Computed values

Formula  Symmetry  System  Theory  Remark  Result
MgCuAs  P4/nmm  neutral As vacancy, 24-atom cell  DFT (PBEsol)  -  density of states within about 0.4 eV of the Fermi energy 0.159 states/eV per atom
SrCaCu$_{2}$O$_{4}$  I4/mmm  Au dopant on a Cu site (AuCu), 25% Au-doped  DFT (PBE)  -  density of states within about 0.4 eV of the Fermi energy 0.177 states/eV per atom
WAl$_{12}$  Im$\bar{3}$  -  DFT (PBEsol)  -  density of states within about 0.4 eV of the Fermi energy 0.322 states/eV per atom
YRu$_{3}$B$_{2}$  P6/mmm  Hf dopant on an Y site (HfY), 1 in every 6 substituted  DFT (PBEsol)  -  density of states within about 0.4 eV of the Fermi energy 0.630 states/eV per atom
AgCoGaO3  Pmn21  -  r2SCAN+rVV10  -  density of states within about 0.4 eV of the Fermi energy 0.170 states/eV per atom; electron spin polarization in an energy window around E$_{F}$ -83.47 %; largest on-site spin moment 2.477 μB
Sn$_{7}$Si  P$\bar{4}$3m  -  r2SCAN+rVV10  -  density of states within about 0.4 eV of the Fermi energy 0.051 states/eV per atom
TiAl  P$\bar{6}$m2  Pb dopant on an Al site (PbAl), 1 in every 18 substituted  DFT (PBE)  -  density of states within about 0.4 eV of the Fermi energy 1.087 states/eV per atom
WVSe$_{4}$  P$\bar{6}$m2  -  DFT (r2SCAN)  -  density of states within about 0.4 eV of the Fermi energy 0.166 states/eV per atom; electron spin polarization in an energy window around E$_{F}$ -24.78 %; largest on-site spin moment 1.090 μB
W$_{4}$Ge$_{3}$Si$_{5}$  Pm  neutral Si vacancy (VSi) (site 5 of 5), 24 atoms per supercell  DFT (PBE)  -  density of states within about 0.4 eV of the Fermi energy 0.355 states/eV per atom
W$_{3}$GeSi$_{5}$  Fmm2  As dopant on a Si site (AsSi) (next to 3 Ge, 2 Si and 5 W), 1 in every 15 substituted  DFT (PBEsol)  -  density of states within about 0.4 eV of the Fermi energy 0.182 states/eV per atom
Ti$_{8}$Si$_{7}$Ge  P2/m  -  DFT (LDA)  -  density of states within about 0.4 eV of the Fermi energy 0.606 states/eV per atom
TiNbAl$_{6}$  Cmmm  neutral Al vacancy (VAl) (site 2 of 3), 48 atoms per supercell  DFT (PBEsol)  -  density of states within about 0.4 eV of the Fermi energy 0.422 states/eV per atom
Sn4S5Te2Se  Cm  I substituting for Te, 25% I  DFT (LDA)  -  density of states within about 0.4 eV of the Fermi energy 0.180 states/eV per atom
TiAl2GaO6  R3  -  RPBE  doubtful  density of states within about 0.4 eV of the Fermi energy 0.314 states/eV per atom; electron spin polarization in an energy window around E$_{F}$ 98.91 %
Si$_{4}$CGe$_{3}$  Amm2  -  DFT (PBE)  -  density of states within about 0.4 eV of the Fermi energy 0.136 states/eV per atom
Mg2Pb  Fm-3m  -  DFT (LDA)  -  density of states within about 0.4 eV of the Fermi energy 0.129 states/eV per atom
MoN  P6$_{3}$/mmc  neutral N vacancy (VN), 32 atoms per supercell  DFT (PBE)  -  density of states within about 0.4 eV of the Fermi energy 0.429 states/eV per atom
Ge₂TeSSe₂  -  2D sheet  DFT (r2SCAN)  -  density of states within about 0.4 eV of the Fermi energy 0.263 states/eV per atom
HfNbCN  R3m  B dopant on a C site (BC), 1 in every 7 substituted  AM05  -  density of states within about 0.4 eV of the Fermi energy 0.318 states/eV per atom
ZrReSi  P31m  -  DFT (r2SCAN)  -  density of states within about 0.4 eV of the Fermi energy 0.250 states/eV per atom
Ta$_{2}$Nb$_{2}$AsP$_{3}$  C2  -  DFT (PBEsol)  -  density of states within about 0.4 eV of the Fermi energy 0.217 states/eV per atom
Cr3Si-type Mo$_{3}$Al  -  neutral Al antisite on the Mo site (AlMo), 32 atoms per supercell  DFT (LDA)  -  density of states within about 0.4 eV of the Fermi energy 0.488 states/eV per atom
HfZrTiN$_{3}$  P3m1  -  AM05  -  density of states within about 0.4 eV of the Fermi energy 0.339 states/eV per atom
Si$_{2}$CGe  P3m1  B dopant on a C site (BC) (site 2 of 2), 25% B-doped  DFT (LDA)  -  density of states within about 0.4 eV of the Fermi energy 0.155 states/eV per atom